First-principles data

We ran r2SCAN on the tin-vacancy pair (Sn(Ga)–V(Ga)) in zinc-blende gallium arsenide (space group #216) (charge state -2) (remark: such values missed their lab check; one k-point can split like atoms by about 0.3 eV) and found that its As 3d XPS binding energy shift from the pristine host (initial-state approximation, one atom 1.3 Å away from the defect center) is -0.65 eV, its As 3d binding-energy shift from the defect-free crystal in the initial-state approximation (average of 2 atoms 2.9 Å from the defect center) is -1.11 eV, its As 3d binding-energy shift from the defect-free crystal in the initial-state approximation (average of 2 atoms 3.3 Å from the defect center) is -0.19 eV, its As 3d XPS binding energy shift from the pristine host (initial-state approximation, one atom 3.9 Å away from the defect center) is -1.11 eV and its As 3d XPS binding energy shift from the pristine host (initial-state approximation, one atom 4.4 Å away from the defect center) is -0.07 eV. When a vacancy of Ga next to interstitial H in CuAu-I ordered InGaAs2 (space group P-4m2) (In and Ga in alternate (001) planes (the real alloy is mostly random), charge -2) is calculated with r2SCAN (remark: such values missed their lab check; one k-point can split like atoms by about 0.3 eV), the As 3d XPS binding energy shift from the pristine host (initial-state approximation, one atom 2.1 Å away from the defect center) is -0.26 eV, the As 3d binding-energy shift from the defect-free crystal in the initial-state approximation (average of 2 atoms 2.5 Å from the defect center) is -0.97 eV and the As 3d XPS binding energy shift from the pristine host (initial-state approximation, one atom 2.6 Å away from the defect center) is -0.95 eV.